## CaIn₂SnO₆ (R3), under 6 GPa
PET-OMat-S (machine-learned potential) results
lowest optical phonon frequency at Γ (imaginary shown as negative): 130.3 cm^-1

## AgCuCdSnSeS₃ (P1), biaxially strained by -1.5% in the (010) plane
DFT-PBEsol results
lowest optical phonon frequency at Γ (imaginary shown as negative): 41.89 cm^-1

## HfWCS (P6̄m2)
PET-MAD-S 1.6 (machine-learned potential) results
lowest optical phonon frequency at Γ (imaginary shown as negative): 62.09 cm^-1

## InAlSb2 (R3m), +1.6% uniaxial strain along [11-20]
DFT (LDA) results
lowest optical phonon frequency at Γ (imaginary shown as negative): 29.76 cm^-1